With r2SCAN, we obtain for C5P4 in R3c a CBM effective mass of 2.36 m_0.
Calculations on K2Al2Se3Te in C2, No. 5 with r2SCAN yield a CBM effective mass of 0.28 m_0.